Simulation summary

We ran GGA-PBE on CoFeMn2 (space group P4/mmm, #123) and found that its near-Fermi-level density of states (DOS, window half-width ≈ 0.2 eV) is 0.985 states/eV per atom, its spin polarisation in the vicinity of the Fermi level is 80.01 % and its highest spin magnetic moment among all atomic sites is 2.710 Bohr magnetons.
We ran r2SCAN+D3(BJ) on alpha-AuO2F6 (at p = 4 GPa) (remark: doubtful: the average over energy may be far from the value at the Fermi level itself, and can even change the other way) and found that its near-Fermi-level density of states (DOS, window half-width ≈ 0.2 eV) is 0.695 states/eV per atom.
When sodium disulfide (space group Pm-3m, #221) is calculated with r²SCAN, the near-Fermi-level density of states (DOS, window half-width ≈ 0.2 eV) is 0.882 states/eV per atom, the mean Fermi speed is 5.093 10⁵ m/s and the total energy with respect to the P-62m structure is 417.1 meV per atom.
When alpha-zirconium (space group P6_3/mmc, #194) ((10-10) plane strained biaxially by +3%, remaining dimensions unchanged) is calculated with LDA, the near-Fermi-level density of states (DOS, window half-width ≈ 0.2 eV) is 1.151 states/eV per atom and the mean Fermi speed is 3.049 10⁵ m/s.
When CoAl2 (space group P-3m1, #164) is calculated with r²SCAN, the near-Fermi-level density of states (DOS, window half-width ≈ 0.2 eV) is 0.357 states/eV per atom and the mean Fermi speed is 5.959 10⁵ m/s.
We ran r²SCAN on niobium (at p = 4 GPa) and found that its near-Fermi-level density of states (DOS, window half-width ≈ 0.2 eV) is 1.416 states/eV per atom and its mean Fermi speed is 5.984 10⁵ m/s.
We ran AM05 on Ni3CuIn2 (space group P-6m2) and found that its near-Fermi-level density of states (DOS, window half-width ≈ 0.2 eV) is 0.525 states/eV per atom.
When Cr3Mo (space group Cmmm, #65) (uniaxial strain ε = +2% along [010]) is calculated with GGA-PBEsol, the near-Fermi-level density of states (DOS, window half-width ≈ 0.2 eV) is 0.776 states/eV per atom, the mean Fermi speed is 4.711 10⁵ m/s, the strain energy E_s is 5.016 meV per atom and the uniaxial tensile stress (negative in compression) is 6.271 GPa.
When rock-salt TaC (space group Fm-3m) is calculated with vdW-DF-cx, the near-Fermi-level density of states (DOS, window half-width ≈ 0.2 eV) is 0.312 states/eV per atom and the mean Fermi speed is 9.646 10⁵ m/s.
We ran GGA-PBE on TiSnC2 (space group R-3m, #166) (at p = 3 GPa) and found that its near-Fermi-level density of states (DOS, window half-width ≈ 0.2 eV) is 0.223 states/eV per atom and its mean Fermi speed is 5.205 10⁵ m/s.
We ran LDA on SbNbTe4 (space group P-6m2, #187) (uniaxial strain ε = -1.2% along [1-100]) and found that its near-Fermi-level density of states (DOS, window half-width ≈ 0.2 eV) is 0.866 states/eV per atom, its strain energy E_s is 0.402 meV per atom and its uniaxial tensile stress (negative in compression) is -0.413 GPa.
When indium phosphide (space group P-6m2, #187) is calculated with GGA-PBEsol, the near-Fermi-level density of states (DOS, window half-width ≈ 0.2 eV) is 0.494 states/eV per atom, the mean Fermi speed is 8.514 10⁵ m/s and the ΔE relative to the WZ phase is 348.6 meV per atom.